Crystal	Space group	Case	Functional	Remark	Result
wurtzite AlN doped with 33.3% Gd on the cation sites	-	(0001) film, -1% biaxial strain, Al32Gd16N48 SQS cell, homogeneous polarization switching via the h-BN-like structure	r²SCAN+rVV10	this method missed its lab check; real films switch at far lower fields	intrinsic switching field from the maximum slope of the energy path, forward 37.9 MV/cm; Ec,int from the path's maximum slope, backward direction 37.5 MV/cm
amorphous Ga2O3	-	Ga atom (bonded to 5 O at 1.90 to 1.97 Å) (the lower in coupling of 2 such), defect-free, quenched sample 2	HSE06 on r²SCAN geometries	such values missed their lab check; a learned potential made the glass	⁷¹Ga QCC (C_Q) 16.5 MHz
reaction Rh(acac)3* → Rh(acac)2* + acac* on Rh(111) precovered with 2.5 CH3 per nm²	-	1.57 nm² cell, acac: acetylacetonate	harmonic transition-state theory on r²SCAN+rVV10//rev-vdW-DF2	the same calculation in rev-vdW-DF2 missed its lab check on clean surfaces' barriers; the layer rearranges into a higher form than its reference, and a lower one may exist; the search may have missed a lower arrangement of the layer; any barrier to entering the layer is left out; DFT didn't follow the whole path; the saddle is mainly another motion than the bond's breaking; the slab's lower magnetic state isn't used; may be too fast, as any rise to the separated fragments isn't counted	base-10 logarithm of the reaction probability per incident gas molecule at 300 °C, if not blocked by the layer 0.0
capture of a free electron by vapor-phase Ru(C2H4)(CO)2 with dissociation to Ru(C2H4)(CO)⁻ + CO	-	-	CCSD(T)//ωB97X-D3(BJ)	not checked against measurements	thermochemical threshold Eth(0 K) 0.62 eV
an isolated pair of neutral Li atoms	-	lowest electronic state found, spin-unrestricted	scalar-relativistic r²SCAN	-	net number of unpaired electrons at 0.05 Å 2; net number of unpaired electrons at 0.07 Å 2; net number of unpaired electrons at 0.1 Å 2; net number of unpaired electrons at 0.125 Å 0.00; net number of unpaired electrons at 0.15 Å 0.00; net number of unpaired electrons at 0.2 Å 0.00
rhodium monosilicide (RhSi)	P213, #198	Si on Rh's site paired with one Rh vacancy	RPBE	the same calculation in r2SCAN missed its lab check on diffusion in compounds	defect formation energy (effective), E_f^eff, for the on-stoichiometry crystal at 300 °C 4.43 eV
hydroxylated monoclinic ZrO2(-111) with 4.5×10¹⁴ bridging OH/cm², after adsorbing 4.5×10¹⁴ HCl/cm²	-	reaction HCl(g) → HCl(surface, split or whole), cell area 1.33 nm²	r²SCAN+rVV10	not checked against measurements; a rebuilt layer, which a real surface needn't reach	average reaction energy from zero to this coverage -1.62 eV; mean reaction energy between 3.0 nm⁻² and this coverage -1.37 eV
platinum monosilicide (PtSi)	Pnma, #62	free-standing 0.6 nm thick (001) film, 8-atomic-layer slab, Si-terminated on both sides, unrelaxed spacing of 0.66 Å to the subsurface Pt layer	RPBE on rescaled r²SCAN geometries	not checked against measurements	energy ΔE above the bulk crystalline phase (T = 0 K) 0.397 eV per atom; excess energy per unit nominal surface area at 0 K 1.23 J m⁻²
N solute at the (10-12)[1-210] symmetrical tilt grain boundary in hcp Ru	-	Γ = 1/0.69 atoms/nm²	RPBE	only its sign in r2SCAN was checked against measurements	Rice-Wang embrittlement energy per solute atom, signed negative for embrittlers and positive for cohesion enhancers, solute at its lowest-energy site on either fracture surface -1.81 eV
Ca-substituted perovskite SrTiO3 (4 Ca on Sr sites per 8 formula units)	-	single SQS, (001) film under +3% biaxial strain, space group Pm, pseudocubic axes a ≤ b	r²SCAN+rVV10	this method missed its lab check; the perovskite cell's tilts and polarity may come from its cation order; for one orientation of the dopants; the cell is polar, so this may be a frozen ferroelectric's response; r2SCAN+rVV10 missed a lab check of how strain shifts anatase's soft mode; omits the quantum motion that keeps real SrTiO3 non-polar	soft-mode frequency along the a axis 169 cm⁻¹; ω_soft (E ∥ b) 72 cm⁻¹; frequency of the soft mode polarized along c 258 cm⁻¹; soft-mode share of the a-axis lattice permittivity 0.13; relative weight of the soft mode in the phonon part of the permittivity (E ∥ b) 0.36; fractional soft-mode contribution to ε_ion along c 0.46
P substituting for Al at the Σ3 (112)[1-10] symmetric tilt grain boundary in CsCl-type RuAl	-	substituting on the most compressed Al site, one solute atom per 0.87 nm²	r2SCAN	not checked against measurements; the host has moments that may be an artifact	ΔE_seg from a substitutional site in bulk RuAl (negative = attractive) 0.14 eV
charge-compensated Gd-doped tetragonal ZrO2 (P42/nmc) with Gd on 6.25% of cation sites and vacancies on 1.56% of O sites	-	coherent with the (111) plane of the polar phase at +3% biaxial strain, in its own most stable orientation, one SQS supercell (Zr30Gd2O63)	r²SCAN+rVV10	this method missed its lab check; the tetragonal cell is distorted, and is tetragonal only on average	mean static dielectric constant at fixed strain 43.1; static relative permittivity perpendicular to the film plane, strain held fixed, 4-fold axis inclined about 55° to the normal 25.5; lowest principal static dielectric constant at constant strain 20.9; intermediate principal component of the static permittivity tensor (clamped) 36.1; largest eigenvalue of the static dielectric tensor at fixed strain 72.3
amorphous InGaZnO4	-	O atom (bonded to 2 In and 2 Ga at 1.91 to 2.24 Å), defect-free, quenched sample 2	LAK on r²SCAN geometries	such values missed their lab check; a learned potential made the glass	¹⁷O quadrupole coupling constant (C_Q) 1.95 MHz
a-InGaZnO (In:Ga:Zn = 2:1:2)	-	In atom (with a share of the trapped electrons; neighbours O at 2.15, 2.18 and 2.46 Å; nearest metal In at 2.81 Å; 2.0 Å from the defect) at an O vacancy (charge 0; the missing O was bonded to 2 In and 2 Zn; nearest metals In at 2.0 Å, In at 2.2 Å, Zn at 2.6 Å, Zn at 3.1 Å and In at 3.7 Å)	LAK ΔSCF on r²SCAN geometries	not checked against measurements; a learned potential made the glass; it may ionize in a larger cell	ΔEB(In 3d) with respect to the pristine-film In average -0.53 eV
gaseous ZrCl(OEt)	-	name: chloro(ethoxo)zirconium	ωB97M-V//ωB97X-D3(BJ)	a ground state's spin is unsure; not a one-electron transition, so may not be a spectrum's first strong band	Zr 4d character of the orbital vacated on vertical ionization 75 %; Zr 5s character of the orbital vacated on vertical ionization 17 %; portion of the vertically ionised orbital falling outside the shells occupied in the free atoms 6 %; root-mean-square orbital radius r_rms of the electron removed by vertical ionization 1.5 Å
borophosphosilicate glass with three B and two P to 14 Si (modelled as Si28B6P4O75)	-	one NO molecule, at one cell's lowest site, centred 3.1 Å from the nearest atom of the undisturbed glass, closest contact N to O 2.92 Å	rev-vdW-DF2 on r²SCAN+rVV10 geometries	not checked against measurements; the glass is a bond-switching model; the search can miss sites where the gas takes an electron or reacts	solution energy E_sol (gas-phase reference, negative = bound) -0.34 eV
a single Ta adatom on bare θ-TaN(0001), ending in Ta	-	-	RPBE	the same calculation in r2SCAN+rVV10 missed its lab check on barriers	adatom migration barrier for hopping in the most favorable direction 0.186 eV
a-InGaZnO (In:Ga:Zn = 2:1:1)	-	O atom (neighbours Ga at 1.89 Å (which has 4 O), In at 2.07 Å (4 O), In at 2.30 Å (6 O); 2.07 Å from the defect) at an O vacancy (charge +2; the missing O was bonded to 4 In; nearest metals In at 2.1 Å, In at 2.2 Å, In at 2.6 Å, In at 2.9 Å and In at 3.5 Å)	r²SCAN with half a core hole	such values missed their lab check; a learned potential made the glass	shift in the O K-edge absorption threshold with respect to the same atom without the defect -0.76 eV; O K-edge absorption centroid shift relative to the same atom without the defect -0.55 eV
hydrogenated amorphous silicon carbide (SiC:H) with 42% H (modelled as Si40C44H60)	-	reaction Si-Si + HF → Si-F + H-Si of one molecule with one Si-Si bond, at one 2.21 Å bond picked as typical, with the attacked Si bonded to 1 H, 2 C and 1 Si, and the leaving Si to 3 C and 1 Si at angles of 88°, 100° and 115° to the bond, before the molecule comes	r²SCAN+rVV10	the glass is a bond-switching model	Bader charge on the attacked Si atom 1.71 e; Bader effective charge of the departing Si atom 2.24 e
Y substitutional at the Te site of freestanding single-layer 2H-MoTe2	-	-	r²SCAN+rVV10	such values missed their lab check	(0/+) defect level above the top of the valence band 0.22 eV; (0/+) defect level below the bottom of the conduction band 0.95 eV; absolute (+1/0) transition level (vacuum level = 0) -4.85 eV; (-/0) defect level above the top of the valence band 0.95 eV; (-/0) defect level below the bottom of the conduction band 0.23 eV; absolute (0/-1) transition level (vacuum level = 0) -4.13 eV
the gas-phase dissociative electron attachment e⁻ + Ge(O)H → GeH⁻ + O	-	-	r²SCAN-D4//ωB97X-D3(BJ)	not checked against measurements	thermochemical threshold Eth(0 K) 3.45 eV
wurtzite GaN	P63mc	B on Ga's site next to interstitial H, charge +1, Cs symmetry, local vibrational mode: the 7th highest of 13	r2SCAN	may lie within the host's longitudinal optical band	harmonic wavenumber 757 cm⁻¹; harmonic LVM frequency for ¹⁰B instead of ¹¹B at the defect B site 777 cm⁻¹
nickel (Ni)	-	Nb_Ni	RPBE	this method missed its lab check	Ω_rel 6.3 Å^3; slope of the defect formation energy versus biaxial strain in the (111) plane (tensile positive) -101 meV/%; strain derivative of the defect formation energy under uniaxial tension along [100] -20 meV/%
fluorinated α-Al2O3(0001) with 15.3×10¹⁴ F/cm²	-	reaction Al* + 3 F* + 2 HCOOH(g) → Al vacancy + AlF(HCOO)2(g) + 2 HF(g) at a top Al atom (originally bonded to 3 O and 3 F), cell area 1.37 nm²	r²SCAN+rVV10	this method missed its lab check on which materials etch	total reaction energy per atom removed 4.62 eV